Simulation summary

Calculations on ordered W0.5Mo0.5O3 (P4cc) (biaxial ε_∥ = -2.4%, (001) plane) with PBEsol (remark: without LO-TO splitting) yield a highest Γ-point phonon frequency of 1039 cm⁻¹.